First-principles data

compound & system & method & remark & quadrupole coupling C_Q of ¹⁷O [MHz] \\
\hline
amorphous InGaZnO$_4$ & O atom (bonded to 3 Ga; 2.57 Å from the defect) at an O vacancy holding two H (charge 0; as two H on metals; the missing O was bonded to 1 In, 1 Ga and 1 Zn; nearest metals Ga at 1.8 Å, Zn at 2.2 Å, In at 2.3 Å, Zn at 2.8 Å and Ga at 3.6 Å) & HSE06 on r²SCAN geometries & such values missed their lab check; a learned potential made the glass; includes a lasting rearrangement of the glass & 5.78 \\